At the MACE-MPA-0 (machine-learned potential) level, orthorhombic NbTiSi₂ (Immm, No. 71) shows a lowest zone-center optical phonon frequency (negative if imaginary) of 64.30 cm-1.